crystal & symmetry & case & theory & remark & result \\
\hline
zirconium niobium oxide (Zr$_{3}$NbO) & R$\bar{3}$m & N$_{O}$, site fraction 1/7 & DFT-PBEsol & - & energy of substitution 1.5 eV \\
lithium strontium phosphide (LiSrP) & P6$_{3}$/mmc & P$_{i}^{0}$, cell size N$_{atoms}$ = 24 & DFT-HSE06 & - & calculated largest spacing between adjacent energy levels near the Fermi level 1.551 eV; calculated energy separation between the highest filled and lowest empty states 0.000 eV \\
Ge5Si & P31m & Ga substituting for Si, 1 in 6 & DFT-r2SCAN & doubtful & energy of substitution -0.1 eV \\
intermetallic SrHfCu$_{4}$Al$_{2}$ & P$\bar{6}$m2 & v$_{Sr}^{0}$, 32-atom simulation cell, with respect to the elemental phases & DFT-r2SCAN & - & formation energy E$_{f}$ 2.8 eV \\
MnBaP$_{2}$S$_{8}$ & P$\bar{3}$ & - & N12 & doubtful & CBM effective mass 0.70 m0 \\
lithium copper chloride (Li$_{4}$CuCl$_{5}$) & R3m & v$_{Cl}^{0}$ (site 4 of 5), cell size N$_{atoms}$ = 40 & DFT-HSE06 & doubtful & calculated largest spacing between adjacent energy levels near the Fermi level 1.532 eV \\
intermetallic BaAu$_{2}$InSn & P4/nmm & - & PET-MAD-S 1.6 (machine-learned potential) & without LO-TO splitting & maximum zone-center phonon frequency (no LO-TO splitting) 144 cm^-1 \\
SnGe2Si4C3 & Cm & - & DFT-HSE06 & doubtful: it includes the strain energy of another functional's geometry & enthalpy of mixing ΔH$_{mix}$ from the Cm end members Sn$_{3}$Si$_{4}$C$_{3}$ and Ge$_{3}$Si$_{4}$C$_{3}$ 4.230 meV/atom \\